Mg6CuGa (space group I4/mmm) by r²SCAN -> cell volume per atom 19.7 Å³/atom
chalcopyrite magnesium germanium phosphide, (100) in-plane biaxial strain of -2% by HSE -> cell volume per atom 21.6 Å³/atom
CuAl4InO8 (space group R3m) by AM05 -> cell volume per atom 10.0 Å³/atom
TiTa2VC2 (space group Pm) by r²SCAN -> cell volume per atom 12.8 Å³/atom